Computed values

Zr8Ti (Pmmm) | r2SCAN meta-GGA | formation energy: 0.02 eV/atom
ilmenite CdTiO3 | r2SCAN meta-GGA | formation energy: -2.56 eV/atom [experiment: formation enthalpy = -1186.6 kJ/mol (hexagonal, 298 K)]
Zr2BeN (Cmcm) | r2SCAN meta-GGA | formation energy: -1.03 eV/atom
KFeCl3 (Pnma) | r²SCAN+rVV10 | formation energy: -1.65 eV/atom